{"formula": "InBNAs", "sg": "No. 8", "xc": "PBE+D3(BJ)", "density of states within about 0.2 eV of the Fermi energy [states/eV per atom]": 0.390, "average band velocity magnitude at EF [10⁵ m/s]": 4.885}